Simulation summary

Tl2AgGa3Al4S12 (space group P21, monoclinic) by HSE06 => theoretical VBM–CBM gap 3.68 eV
Zr3Zn (space group Pm-3m, cubic) by r2SCAN+rVV10 => theoretical VBM–CBM gap 0.00 eV